DFT results

Within r2SCAN meta-GGA, the complex formed by a strontium-for-hafnium substitution and a nitrogen-for-oxygen substitution in monoclinic HfO2 (charge +3, at a 3-fold site of O, C1 symmetry, atom: the defect's N, with 2 O, 2 Hf and 1 Sr as neighbours) is found to have a highest local vibrational mode (LVM) frequency with only this atom allowed to move of 1062 cm-1, a ν̃_E (intermediate-stiffness axis, all other atoms fixed) of 930 cm-1 and an Einstein wavenumber along the softest principal axis (all other atoms fixed) of 431 cm-1.
Within RPBE at r2SCAN's lattice, the complex formed by the carbon vacancy and a nitrogen-for-carbon substitution in 4H-SiC (4H polytype, charge 0, Cs symmetry, atom: the defect's N, with 3 Si as neighbours) is found to have a highest local vibrational mode (LVM) frequency with only this atom allowed to move of 693 cm-1.